Computed values

## hexagonal CrCs<sub>2</sub>Cl<sub>6</sub> in P6<sub>3</sub>mc
r2SCAN+SOC results
orbital moments (spins along c, Cr): -0.008 μB
orbital moments (spins along a, Cr): -0.038 μB

## glassy gallium-oxygen (40 at.% Ga and 60 at.% O), copper on the gallium site (Cu<sub>Ga</sub>), mean over sites
DFT-HSE06 results
remark: this method failed its lab check; a learned potential made the glass; often metastable
transition level above valence band (-1/-2): 4.04 eV
transition level below conduction band (-1/-2): -0.29 eV

## HgCdTe<sub>2</sub> (001) (P-4m2) [zincblende (100)] grown on Ca<sub>2</sub>Si (100) (Pnma)
r2SCAN+rVV10 with HSE06 band edges results
remark: this method missed its lab check
valence offset (film less substrate): -0.31 eV
conduction offset (film less substrate): -0.61 eV

## trigonal SnTi<sub>2</sub>O<sub>6</sub> in P-31m, chlorine on the oxygen site (Cl<sub>O</sub>), in the growth that favours it most
r2SCAN with HSE06 band edges results
remark: further charges may be stable
formation energy with Fermi level at valence band top (charge +1): -0.76 eV

## triclinic NbZnLaBaO<sub>6</sub> in P1
DFT-r2SCAN results
rms displacement along one axis at 0 K (Ba): 0.034 Å
rms displacement along one axis at 0 K (La): 0.037 Å
rms displacement along one axis at 0 K (Zn): 0.042 Å
rms displacement along one axis at 0 K (Nb): 0.032 Å
rms displacement along one axis at 0 K (O): 0.060 Å

## monoclinic UK<sub>2</sub>Rb<sub>3</sub>O<sub>6</sub> in C2/m
DFT-r2SCAN results
formation energy: -2.18 eV per atom

## BiVO<sub>4</sub> (010) (C2/c) grown on GeSe (001) (Pnma)
r2SCAN+rVV10 with HSE06 band edges results
remark: this method missed its lab check
conduction offset (film less substrate): -0.79 eV

## tetragonal ZnIr<sub>2</sub>Sc in P4/mmm
DFT-r2SCAN results
quadrupole coupling size (Ir): 267 MHz
highest NQR line (Ir): 152 MHz

## monoclinic Ga<sub>3</sub>AsTeSe<sub>2</sub> in Cm
r2SCAN+rVV10 results
rms displacement along one axis at 298 K (Ga): 0.105 Å
rms displacement along one axis at 298 K (As): 0.094 Å
rms displacement along one axis at 298 K (Te): 0.103 Å
rms displacement along one axis at 298 K (Se): 0.112 Å

## Re(0001) on K-ended KMgF3(001) (cubic perovskite structure)
r2SCAN+rVV10 results
spacing: 3.19 Å

## Cd2GeSiAs4 in I-4, Si vacancy
DFT-HSE06 results
remark: further charges may be stable
transition level above valence band (+2/0): 0.02 eV
transition level below conduction band (+2/0): 0.99 eV

## trigonal AgIrK<sub>2</sub>H<sub>6</sub> in P-3m1, 193Ir Mössbauer effect
DFT-r2SCAN results
quadrupole splitting (Ir): 1.53 mm/s
field gradient Vzz (Ir): 9.91 ×10²¹ V/m²
field gradient's asymmetry (Ir): 0.00

## triclinic CsMnC<sub>2</sub>O<sub>6</sub> in P-1
r2SCAN+SOC results
orbital moments (spins along [1 0.12 −0.32], Mn): -0.003 μB

## orthorhombic Zn<sub>5</sub>OsSc<sub>6</sub> in Cmmm, 189Os Mössbauer effect
DFT-r2SCAN results
quadrupole coupling (Os): 1.72 mm/s
field gradient Vzz (Os): 2.41 ×10²¹ V/m²
field gradient's asymmetry (Os): 0.01

## SrSeO3 in P21/m, interstitial O
r2SCAN with HSE06 band edges results
transition level above valence band (+2/+1): 0.69 eV

## MgIr2In4 in R-3m, 193Ir Mössbauer spectrum
DFT-r2SCAN results
quadrupole splitting (Ir): 0.33 mm/s
field gradient Vzz (Ir): 2.15 ×10²¹ V/m²
field gradient's asymmetry (Ir): 0.00

## La8Au2Al in Imm2
DFT-r2SCAN results
Young's modulus: 38.8 GPa
universal anisotropy index: 0.61

## P63/mmc PtSb(10-10) on P6322 SrTa4O11(11-20)
r2SCAN+rVV10 results
interface dipole: 0.05 eV

## tetragonal Au<sub>2</sub>AgV in P4/mmm
DFT-r2SCAN results
field gradient Vzz (Au): -2.12 ×10²¹ V/m²
field gradient's asymmetry (Au): 0.00
quadrupole coupling size (Au): 28.0 MHz
highest NQR line (Au): 14.0 MHz

## tetragonal AuCo<sub>2</sub>Nb<sub>2</sub> in P4/mbm
r2SCAN+SOC results
magnetic anisotropy constant: -0.89 MJ/m³
magnetic anisotropy energy: -0.20 meV per magnetic atom

## GdPtSbO6 in P312
r2SCAN+SOC results
magnetic anisotropy constant: -0.098 MJ/m³
magnetic anisotropy energy: -0.072 meV per magnetic atom

## Ga<sub>0.875</sub>Al<sub>0.125</sub>As/Al<sub>0.5</sub>In<sub>0.5</sub>P interface grown on GaAs(110)
HSE06+SOC results
electron barrier from the first layer into the second: 0.117 eV

## tetragonal BiAuAg<sub>2</sub> in P4/mmm, 197Au Mössbauer effect
DFT-r2SCAN results
quadrupole splitting (Au): -0.29 mm/s
field gradient Vzz (Au): -2.75 ×10²¹ V/m²
field gradient's asymmetry (Au): 0.00

## tetragonal IrRh<sub>9</sub>Mn<sub>2</sub> in P4/mmm
r2SCAN+SOC results
orbital moments (spins along c, Mn): 0.021 μB
orbital moments (spins along [110], Mn): 0.027 μB

## gallium(III) arsenide, manganese on the gallium site (Mn<sub>Ga</sub>), in the growth that favours it most
r2SCAN with HSE06 band edges results
formation energy with Fermi level in mid gap: 0.60 eV

## SiO<sub>2</sub> (10-10) (P3<sub>2</sub>21) deposited on FeP<sub>2</sub> (010) (Pnnm)
r2SCAN+rVV10 results
shortest distance across: 2.01 Å
interface dipole: 1.95 eV

## Rb2CaPd3F12 in P-1
DFT-HSE06 results
theoretical least direct gap: 2.70 eV

## monoclinic CuIrCa<sub>4</sub> in C2/c
DFT-r2SCAN results
field gradient Vzz (Ir): -29.9 ×10²¹ V/m²
field gradient's asymmetry (Ir): 0.17
quadrupole coupling size (Ir): 590 MHz
highest NQR line (Ir): 297 MHz

## monoclinic NbAlBaO<sub>5</sub> in C2/c, tungsten on the niobium site (W<sub>Nb</sub>)
r2SCAN with HSE06 band edges results
zero phonon line (hole capture at charge 0): 3.75 eV
relaxation energy (hole capture at charge 0): 0.82 eV
mean phonon energy (hole capture at charge 0): 93 meV
emission peak if radiative (hole capture at charge 0): 2.93 eV
emission width at 300 K (hole capture at charge 0): 0.67 eV

## cubic SnScBa<sub>2</sub>O<sub>6</sub> in Fm-3m
DFT-r2SCAN results
bulk over shear modulus: 2.26

## tetragonal NiCr<sub>2</sub>B<sub>2</sub> in P4/mbm
r2SCAN+SOC results
orbital moments (spins along c, Cr): -0.008 μB
orbital moments (spins along a, Cr): -0.009 μB

## Ag4TiSe4 in I-42m, electrons
HSE06+SOC results
highest power factor over relaxation time (300 K): 8.7 ×10¹⁰ W/(m K² s)
highest power factor over relaxation time (600 K): 15 ×10¹⁰ W/(m K² s)
highest power factor over relaxation time (900 K): 20 ×10¹⁰ W/(m K² s)